Computed values

GW (G0W0 from HSE06) run on Al3B3N3SbP2 (P31m, No. 157), -0.75% biaxial strain in the (0001) plane finished: calculated bandgap energy = 1.78 eV
DFT (r2SCAN) run on CsLiZrF6 (P312), -1.5% biaxial strain in the (0001) plane finished: V/N = 18.2 Å³ per atom
DFT (LDA) run on Ru3Ge (P63/mmc, No. 194) finished: V/N = 13.3 Å³ per atom
hybrid DFT (HSE06) run on UFe4C4 (I4/m, No. 87) finished: calculated bandgap energy = 0.00 eV
GW (G0W0 from r²SCAN) run on C2H12F6N6Ti (C2/m, No. 12), +1.2% biaxial strain in the (001) plane finished: calculated smallest direct gap = 7.209 eV
PET-OMat-S (machine-learned potential) run on Mn4Co8ZnIn3 (Pm-3m), +1% biaxial strain in the (110) plane, other dimensions held finished: strain-induced change in total energy = 2.478 meV/atom, average in-plane stress (tensile positive) = 3.054 GPa
DFT (r2SCAN) run on Pb3CdSSe3 (P4mm, No. 99), -1% biaxial strain in the (001) plane finished: cell length a = 4.225 Å, unit cell dimension c = 12.05 Å, D_calc = 7.740 g/cc, longest Cd bond length in the first coordination shell = 2.989 Å, ε_⊥ (normal to the (001) plane) = 0.268 %
MACE-MPA-0 (machine-learned potential) run on NpFe2Si2 (I4/mmm, No. 139), +1.5% biaxial strain in the (001) plane finished: minimum optical phonon frequency ω_min at the Γ point (imaginary modes negative) = 67.92 cm-1
r²SCAN+rVV10 run on SnMoSe4 (P2/m, No. 10) (remark: doubtful: it includes the strain energy of another functional's geometry) finished: formation energy per atom = -0.37 eV/atom
DD-r²SCANH run on CsClF6 (R-3, No. 148) finished: calculated bandgap energy = 7.04 eV
DFT (r2SCAN) run on NbO2 (C2/m, No. 12) finished: near-Fermi-level density of states (DOS, window half-width ≈ 0.4 eV) = 0.266 states/eV per atom, VRH shear modulus G = 59.40 GPa, Young's modulus (Voigt–Reuss–Hill average) = 160.8 GPa, relative energy E_rel (reference: I41/a structure) = 43.70 meV/atom, Poisson's ratio (Voigt–Reuss–Hill average) = 0.353, longitudinal sound velocity v_l (polycrystalline) = 7.159 km/s [experiment: NbO2 (tetragonal, I41/a): shear modulus 97.19 GPa (296 K, Hill average from single-crystal constants, ultrasonic pulse), Poisson's ratio 0.319 (296 K, Hill average from single-crystal constants, ultrasonic pulse), longitudinal speed of sound 7.832 km/s (296 K, Hill average from single-crystal constants, ultrasonic pulse)]
PET-OMat-S (machine-learned potential) run on In2SnGeS4 (P2/m) finished: formation energy per atom = -0.35 eV/atom
PBEsol+D3(BJ) run on COS (R3m, No. 160) finished: bulk modulus K = 7 GPa
PET-OMAD-S (machine-learned potential) run on Ca2Ir4ZnSi3 (P-4m2, No. 115) finished: elastic stiffness constant C44 = 47.54 GPa, Poisson's ratio (Voigt–Reuss–Hill average) = 0.348, longitudinal sound velocity v_l (polycrystalline) = 4.761 km/s, transverse elastic wave velocity in the polycrystal = 2.300 km/s, θ_D^el = 301.4 K
PET-MAD-S 1.6 (machine-learned potential) run on AgAlHBr3 (P1, No. 1) finished: minimum optical phonon frequency ω_min at the Γ point (imaginary modes negative) = 34.24 cm-1
GW (G0W0 from PBEsol) run on Ca2TiGeO6 (I4/m, No. 87) finished: calculated bandgap energy = 5.10 eV